DFT results

crystal & symmetry & system & theory & result \\
\hline
orthorhombic Mn2FeRu & Pmm2, #25 & 4 GPa & GGA-PBEsol & frequency of the lowest Γ-point optical mode (negative values denote imaginary frequencies) 156.8 cm^-1 \\
rhombohedral KPbSeI & R3m, #160 & - & PET-MAD-S 1.6 (machine-learned potential) & bulk modulus 24 GPa \\